DFT results

Calculations on an isolated slab with 6 metal-atom layers built from bulk P21/c ZrO2 in the (001) orientation (with 2 HF taken up on each face per 27 Å² cell) with HSE06 on r2SCAN+rVV10 geometries (remark: not checked against measurements; sensitive to the arrangement of H) yield an abs. face-to-face vacuum-level offset of 0.00 eV and an ionization energy shift with respect to the bare film (referenced to the bulk band edge, average of both faces) of -0.22 eV.
Calculations on a free-standing (001) film of 6 cation layers cut from tetragonal (P42/nmc) Hf0.5Zr0.5O2 (indexed on a 3.6 × 3.6 × 5.2 Å cell, Hf and Zr in alternate planes, with 1 NH3 taken up on each face per 26 Å² cell) with LDA on r2SCAN+rVV10 geometries (remark: not checked against measurements; the film left that phase as it relaxed, and what it became depends on the search; sensitive to the arrangement of H) yield an abs. face-to-face vacuum-level offset of 0.00 eV.
Calculations on a free-standing (101) film of 6 cation layers cut from rutile (P42/mnm) TiO2 (2×1 cell, with 1 H2O taken up on each face per 50 Å² cell) with r2SCAN on r2SCAN+rVV10 geometries (remark: not checked against measurements; sensitive to the arrangement of H) yield an abs. face-to-face vacuum-level offset of 0.01 eV.
Calculations on an isolated slab with 2 metal-atom layers built from bulk P21/c HfO2 in the (111) orientation (with 4 H2O taken up on each face per 49 Å² cell) with r2SCAN on r2SCAN+rVV10 geometries (remark: not checked against measurements; sensitive to the arrangement of H) yield an abs. face-to-face vacuum-level offset of 0.01 eV.